NiRuIn2 (#123), 99Ru nuclear gamma resonance (NGR) spectrum | r²SCAN | isomer shift against Ru metal (Ru): -0.78 mm/s | quadrupole coupling (Ru): 0.02 mm/s | field gradient Vzz (Ru): 0.23 ×10²¹ V/m² | field gradient's asymmetry (Ru): 0.00
CaScRuO6 (#163), 99Ru nuclear gamma resonance (NGR) spectrum | r²SCAN | isomer shift against Ru metal (Ru): 0.54 mm/s | quadrupole coupling (Ru): 0.23 mm/s | field gradient Vzz (Ru): 3.01 ×10²¹ V/m² | field gradient's asymmetry (Ru): 0.00
Ba2NiRuO6 (#225), 99Ru nuclear gamma resonance (NGR) spectrum | r²SCAN | isomer shift against Ru metal (Ru): 0.19 mm/s | quadrupole coupling (Ru): 0.00 mm/s
GdURu2 (#123), 99Ru nuclear gamma resonance (NGR) spectrum | r²SCAN | isomer shift against Ru metal (Ru): -0.03 mm/s | quadrupole coupling (Ru): 0.07 mm/s | field gradient Vzz (Ru): 0.90 ×10²¹ V/m² | field gradient's asymmetry (Ru): 0.00
ScZrRuZn (#99), 99Ru nuclear gamma resonance (NGR) spectrum | r²SCAN | isomer shift against Ru metal (Ru): 0.00 mm/s | quadrupole coupling (Ru): 0.12 mm/s | field gradient Vzz (Ru): 1.57 ×10²¹ V/m² | field gradient's asymmetry (Ru): 0.00
ScRuZn4 (#216), 99Ru nuclear gamma resonance (NGR) spectrum | r²SCAN | isomer shift against Ru metal (Ru): -0.62 mm/s | quadrupole coupling (Ru): 0.00 mm/s
TaRu2Zn (#123), 99Ru nuclear gamma resonance (NGR) spectrum | r²SCAN | isomer shift against Ru metal (Ru): -0.28 mm/s | quadrupole coupling (Ru): -0.51 mm/s | field gradient Vzz (Ru): -6.59 ×10²¹ V/m² | field gradient's asymmetry (Ru): 0.38
Cs3RuF6 (#12), 99Ru nuclear gamma resonance (NGR) spectrum | r²SCAN | isomer shift against Ru metal (Ru): -0.76 mm/s | quadrupole coupling (Ru): 1.52 mm/s | field gradient Vzz (Ru): 19.6 ×10²¹ V/m² | field gradient's asymmetry (Ru): 0.62
Y2RuPt3Si4 (P-4m2), 99Ru Mössbauer spectrum | r²SCAN | isomer shift against Ru metal (Ru): -0.39 mm/s | quadrupole coupling (Ru): -0.23 mm/s | field gradient Vzz (Ru): -3.02 ×10²¹ V/m² | field gradient's asymmetry (Ru): 0.00
La3Ru4Ge4 (#217), 99Ru nuclear gamma resonance (NGR) spectrum | r²SCAN | isomer shift against Ru metal (Ru): -0.35 mm/s | quadrupole coupling (Ru): -0.16 mm/s | field gradient Vzz (Ru): -2.04 ×10²¹ V/m² | field gradient's asymmetry (Ru): 0.00
BaRu2BP (#107), 99Ru nuclear gamma resonance (NGR) spectrum | r²SCAN | isomer shift against Ru metal (Ru): -0.25 mm/s | quadrupole coupling (Ru): 0.96 mm/s | field gradient Vzz (Ru): 12.4 ×10²¹ V/m² | field gradient's asymmetry (Ru): 0.17
Tb2RuGe2 (#12), 99Ru nuclear gamma resonance (NGR) spectrum | r²SCAN | isomer shift against Ru metal (Ru): -0.40 mm/s | quadrupole coupling (Ru): 0.39 mm/s | field gradient Vzz (Ru): 5.01 ×10²¹ V/m² | field gradient's asymmetry (Ru): 0.88
La2GeRuO8 (C2), 99Ru Mössbauer spectrum | r²SCAN | isomer shift against Ru metal (Ru): 0.32 mm/s | quadrupole coupling (Ru): 1.06 mm/s | field gradient Vzz (Ru): 13.7 ×10²¹ V/m² | field gradient's asymmetry (Ru): 0.46
LaNbRu (#129), 99Ru nuclear gamma resonance (NGR) spectrum | r²SCAN | isomer shift against Ru metal (Ru): 0.32 mm/s | quadrupole coupling (Ru): 0.18 mm/s | field gradient Vzz (Ru): 2.33 ×10²¹ V/m² | field gradient's asymmetry (Ru): 0.00
Li2RuTeO6 (Pnn2), 99Ru Mössbauer spectrum | r²SCAN | isomer shift against Ru metal (Ru): -0.24 mm/s | quadrupole coupling (Ru): 1.38 mm/s | field gradient Vzz (Ru): 17.9 ×10²¹ V/m² | field gradient's asymmetry (Ru): 0.33
Sm2Ru3Sn5 (I-43m), 99Ru Mössbauer spectrum | r²SCAN | isomer shift against Ru metal (Ru): -0.55 mm/s | quadrupole coupling (Ru): 0.50 mm/s | field gradient Vzz (Ru): 6.45 ×10²¹ V/m² | field gradient's asymmetry (Ru): 0.68